ZnCd5Te6 (P3m1) (ε_biax = +0.75% in the (11-20) plane) was studied in bond-order (force field), where its strain energy per atom equals 0.767 meV per atom and its half-trace of the in-plane stress tensor (compression negative) equals 0.496 GPa.